DFT results

When TiAs2O6Cl2 in P-3, trigonal is calculated with DFT (LDA), the effective mass of electrons is 2.24 m_e.

We ran DFT-PBEsol on MgSrSe4 in I222, orthorhombic and found that its effective mass of electrons is 0.32 m_e.

When ordered Cd0.5Zn0.5S0.25Se0.75 in P3m1, trigonal is calculated with r2SCAN+D3(BJ), the effective mass of electrons is 0.13 m_e.

When ordered Ga0.375Al0.625As0.5P0.5 in R3m, rhombohedral is calculated with r2SCAN-L, the effective mass of electrons is 0.38 m_e.

When ordered In0.6Ga0.2Al0.2N in R3m, rhombohedral is calculated with vdW-DF, the effective mass of electrons is 0.08 m_e.

When WZn3N4 in I-42m, tetragonal is calculated with EV93, the effective mass of electrons is 0.67 m_e.

When GaAl2B2N5 in Imm2 is calculated with optPBE-vdW, the effective mass of electrons is 0.44 m_e.

We ran DFT (LDA) on MoSeTe in R3m, rhombohedral and found that its effective mass of electrons is 0.58 m_e.